crystal; space group; method; remark; formation energy per atom [eV/atom]
rhombohedral Hf4NbN5; R-3m; MACE-MPA-0 (machine-learned potential); -; -1.7
monoclinic GeSi2; Cm; PBE; doubtful: it includes the strain energy of another functional's geometry; 0.0
monoclinic Co2TeS2O8; C2/c; PBE+U; -; -1.5
YInSnMoS8; I-4m2; LDA; doubtful: it includes the strain energy of another functional's geometry; -0.7
rhombohedral HfTaC2; R-3m; vdW-DF-cx; -; -1.0
tetragonal Ba3ZrSn2O9; P4/mmm; PBEsol; -; -2.7
PdSnSb2; R3m; PET-OMat-S (machine-learned potential); -; -0.1
orthorhombic Ca3In2As4; Pnnm; PBEsol; -; -0.8
monoclinic HfZr3Si2Ge2; Pm; optB86b-vdW; -; -0.8
Al5InAs6; P31m; optB88-vdW; doubtful: it includes the strain energy of another functional's geometry; -0.5
orthorhombic BaPbSn2O6; Pmm2; PBEsol; -; -1.9
tetragonal ordered W0.5Mo0.5O2; P-42_1m; PBE; doubtful: it includes the strain energy of another functional's geometry; -1.9